Simulation summary

1. VTiSi4 in No. 22, (1 1 0) slab, 8.1 Å thick layer: GGA-PBEsol mean nearest-neighbour (NN) spacing 2.459 Å, film thickness t from the outermost nuclear positions 7.056 Å, min. internuclear distance 2.406 Å
2. alpha-Cu2V2O7, (0 1 0) slab, 10.2 Å thick layer: HSE (remark: not the ground state) mean nearest-neighbour (NN) spacing 1.716 Å, film thickness t from the outermost nuclear positions 9.397 Å, min. internuclear distance 1.641 Å
3. V2Se3 in P-1, (100) surface, 12.3 Å film: r²SCAN (remark: not the ground state) mean nearest-neighbour (NN) spacing 2.437 Å, film thickness t from the outermost nuclear positions 12.59 Å, min. internuclear distance 2.310 Å
4. Sc3Ru2Ir, (10-10)-oriented slab, parent-cubic {211} orientation, thickness of about 8 Å, with replacement of the outermost iridium by cobalt: GGA-PBEsol mean nearest-neighbour (NN) spacing 2.587 Å, vertical height h between the lowest and highest atoms 6.372 Å, minimum distance d_min from a substitution site to any atom in the rest of the slab 2.378 Å
5. CsScS2 in R3m, (11-20) surface, 9.6 Å film: HSE mean nearest-neighbour (NN) spacing 2.708 Å, film thickness t from the outermost nuclear positions 9.563 Å, min. internuclear distance 2.417 Å
6. Rb2TiF5 in No. 71, (0 1 0) slab, 9.5 Å thick layer: r²SCAN mean nearest-neighbour (NN) spacing 2.136 Å, film thickness t from the outermost nuclear positions 8.636 Å, min. internuclear distance 1.884 Å
7. Hf2Ti4In3 in No. 12, (1 0 0) slab, 20.7 Å thick layer: r²SCAN mean nearest-neighbour (NN) spacing 2.885 Å, film thickness t from the outermost nuclear positions 19.31 Å, min. internuclear distance 2.787 Å
8. orthorhombic LaTiO3, (1 0 0) slab, 8.4 Å thick layer: r²SCAN mean nearest-neighbour (NN) spacing 2.032 Å, film thickness t from the outermost nuclear positions 7.427 Å, min. internuclear distance 1.832 Å
9. Li2UTe3 in No. 12, (0 1 0) slab, 12.7 Å thick layer: GGA-PBEsol mean nearest-neighbour (NN) spacing 2.870 Å, film thickness t from the outermost nuclear positions 11.05 Å, min. internuclear distance 2.788 Å
10. FrLiMgTe2 in No. 119, (1 0 0) slab, 11.5 Å thick layer: HSE mean nearest-neighbour (NN) spacing 2.956 Å, film thickness t from the outermost nuclear positions 9.747 Å, min. internuclear distance 2.610 Å
11. Ca2MgO3 in No. 164, (11-20) slab, 4.9 Å thick layer: HSE mean nearest-neighbour (NN) spacing 2.175 Å, film thickness t from the outermost nuclear positions 3.301 Å, min. internuclear distance 2.036 Å
12. PdCo2Ge2 in No. 127, (1 0 0) slab, 6.8 Å thick layer: r²SCAN mean nearest-neighbour (NN) spacing 2.457 Å, film thickness t from the outermost nuclear positions 5.575 Å, min. internuclear distance 2.396 Å
13. FePd2Ni6 in No. 12, (1 0 0) slab, 10.2 Å thick layer: r²SCAN mean nearest-neighbour (NN) spacing 2.447 Å, film thickness t from the outermost nuclear positions 9.607 Å, min. internuclear distance 2.394 Å
14. RhCo in No. 164, (10-10) slab, 6.8 Å thick layer: GGA-PBEsol mean nearest-neighbour (NN) spacing 2.461 Å, film thickness t from the outermost nuclear positions 5.841 Å, min. internuclear distance 2.373 Å
15. Au8Sn in No. 139, (0 0 1) slab, 6.1 Å thick layer: r²SCAN mean nearest-neighbour (NN) spacing 2.881 Å, film thickness t from the outermost nuclear positions 4.285 Å, min. internuclear distance 2.856 Å
16. TiAg2Al in P4/mmm, (110) surface, 4.2 Å film: r²SCAN mean nearest-neighbour (NN) spacing 2.671 Å, film thickness t from the outermost nuclear positions 2.367 Å, min. internuclear distance 2.662 Å